Computed values

Compound  Method  Remark  Cu-I distance in the transition state (breaking bond) [Å]  Al-I distance in the transition state (forming bond) [Å]  Magnitude of the transition state's imaginary frequency (rigid slab) [cm-1]  Net Bader charge on the adsorbate in the transition state [e]  Zero-point correction to the forward barrier [eV]
AlH3* + CuI* → AlH3I* + Cu* on Al/Cu-terminated θ-CuAl2(101)  rev-vdW-DF2  further bonds break past the saddle  3.38  4.53  16  -1.74  -0.02